DFT results

H4ScNF4 [I4/mcm, #140], at 4 GPa / PBE+D3(BJ) (remark: doubtful) / electron band mass: 0.99 mₑ